DFT results

Compound & Symmetry & Case & Functional & Remark & Result \\
\hline
Sr2HgAsSb(100) & No. 36 & film 9.2 angstroms in thickness & TASK & - & calculated VBM–CBM gap 2.0 eV \\
LaLuO3 & No. 12 & - & r²SCAN+D4 & - & volume 15 Å³/atom \\
La2NiPtO6 & C2/m & Bi substituting for Ni, 1 in 4 & hybrid DFT (HSE06) & not the ground state; doubtful: the cell isn't fully relaxed & calculated largest energy gap near the Fermi level 2.063 eV; calculated E_gap (HOMO-LUMO) 0.000 eV; net spin magnetisation per cell 5 μ_B; largest atomic spin magnetic moment 1.703 μ_B \\
VW4O12 & No. 139 & neutral vanadium interstitial, 34-site supercell & DFT-PBEsol & - & DOS near EF (about ±0.4 eV) 0.499 states/eV per atom; spin polarisation of the electronic states near the Fermi level 49.54 %; net spin magnetisation per cell 7.466 μ_B; largest atomic spin magnetic moment 2.058 μ_B \\
Ca2AgAuAs2 & P-6m2 & - & DFT (LDA) & doubtful: it includes the strain energy of another functional's geometry & ΔHf -0.9 eV/atom \\
Y3PdIn2Al3 & No. 157 & neutral point defect B_{i}, 27-atom supercell, referenced to the pure elements & DFT (r2SCAN) & - & defect formation enthalpy ΔHf 1.5 eV \\
TaTiCo5Ru & No. 25 & - & SevenNet-0 (machine-learned potential) & - & θD from the mean sound velocity 302.5 K \\
YNi3Tl2 & No. 65 & - & DFT-PBEsol & - & volume 17 Å³/atom \\
Y2Ir3NiAl4 & P-4m2 & neutral Ni-on-Y antisite, 30-atom cell & DFT-PBEsol & doubtful: it relaxed to a cell whose proportions differ from the given one's by over 8% & DOS near EF (about ±0.4 eV) 0.521 states/eV per atom \\
Sc8Ru2ZnCu & No. 139 & - & DFT (r2SCAN) & - & D_calc 4.717 g/cm³; average nearest-neighbor distance 2.783 Å; lattice parameter a 4.590 Å; lattice parameter c 23.08 Å; average nearest-neighbor distance around Zn (CN = 8) 2.817 Å; average nearest-neighbor distance around Cu (CN = 8) 2.817 Å \\
Rh4Co & No. 87 & - & DFT-PBEsol & - & magnetic moment per atom 0.4 μB per atom \\
HfTa3Si2 & No. 42 & neutral point defect C_{i}, 36-site supercell & hybrid DFT (HSE06) & - & DOS near EF (about ±0.4 eV) 0.389 states/eV per atom \\
Hf2TaS4Se2 & No. 164 & point defect Bi_{S} (site 2 of 2), substitution level 1/16 & r²SCAN+rVV10+SOC & doubtful: it includes the strain energy of another functional's geometry & ΔE_sub 3.5 eV \\
CsKMgSnS4 & No. 23 & - & DFT (r2SCAN) & - & D_calc 3.292 g/cm³; average nearest-neighbor distance 2.659 Å; lattice parameter a 6.686 Å; unit-cell edge length b 8.139 Å; lattice parameter c 8.218 Å; average nearest-neighbor distance around Cs (CN = 10) 3.479 Å \\
RuCo4Ni2 & No. 107 & neutral point defect V_{Ru}, 35-site supercell & DFT (r2SCAN) & - & DOS near EF (about ±0.4 eV) 0.928 states/eV per atom; spin polarisation of the electronic states near the Fermi level -55.87 %; net spin magnetisation per cell 50.12 μ_B; largest atomic spin magnetic moment 2.119 μ_B \\
SnGe6Si & Cm & neutral Ge vacancy (site 5 of 12), 32-atom cell & vdW-DF2 & - & DOS near EF (about ±0.4 eV) 0.162 states/eV per atom \\
PbCdSTe & No. 160 & - & DFT (r2SCAN) & - & volume 27 Å³/atom \\
TiCoAl & No. 194 & - & hybrid DFT (HSE06) & - & calculated VBM–CBM gap 0.0 eV \\
CsSnFBr2(010) & No. 11 & film 10.9 angstroms in thickness & vdW-DF3-opt1 & - & calculated direct band gap 2.275 eV \\
Ta3Nb5P8 & No. 38 & neutral point defect V_{Ta} (site 1 of 2), 32-atom supercell, referenced to the pure elements & rev-vdW-DF2 & doubtful: it includes the strain energy of another functional's geometry & defect formation enthalpy ΔHf 4.4 eV \\
spinel ZnGa2O4 & No. 227 & point defect Be_{Zn}, substitution level 1/4 & hybrid DFT (HSE06) & doubtful: it includes the strain energy of another functional's geometry & ΔE_sub -1.2 eV \\
LiYF4(001) & No. 88 & film 8.0 angstroms in thickness & r²SCAN+SOC & - & conduction band minimum below the vacuum level 1.4 eV \\
Cu3Al4(11-20) & No. 160 & film 5.5 angstroms in thickness & DFT (LDA) & doubtful: the cells may differ in a second way, such as a distortion that only some of them made, so their differences needn't come from the stated change & work function φ 4.4 eV \\
LaPdGa & No. 187 & neutral point defect H_{i}, 36-site supercell & DFT (r2SCAN) & - & maximum change in position of a host atom 0.073 Å \\
W2S2SeTe & No. 156 & point defect Bi_{Te} (site 2 of 2), substitution level 1/6 & DFT (r2SCAN) & doubtful: it includes the strain energy of another functional's geometry & ΔE_sub 1.2 eV \\
Ti2Ag5 & No. 139 & - & EAM (force field) & without LO-TO splitting & maximum zone-center phonon frequency (no LO-TO splitting) 257 1/cm \\
Hf5C4N & No. 12 & neutral point defect O_{i}, 30-site supercell & hybrid DFT (HSE06) & - & DOS near EF (about ±0.4 eV) 0.123 states/eV per atom \\
BaCuPd2O4 & No. 40 & - & DFT-PBEsol & - & ΔHf -1.1 eV/atom \\
Ti2TaW2Mo4(100) & No. 12 & film 6.4 angstroms in thickness & rVV10 & doubtful: it includes the strain energy of another functional's geometry & γ_surf 3.3 J/m² \\
SrMg2O3(010) & No. 71 & film 4.1 angstroms in thickness & HISS+SOC & - & calculated direct band gap 5.084 eV \\
GeSeTe & No. 12 & 2D slab, 1L & PBEsol+D3(BJ) & - & calculated VBM–CBM gap 0.0 eV \\
SnGe10Si & No. 8 & neutral point defect V_{Ge} (site 5 of 10), 36-atom supercell, referenced to the pure elements & SevenNet-0 (machine-learned potential) & doubtful: a label or description may not fit the structure that was computed & defect formation enthalpy ΔHf 0.9 eV \\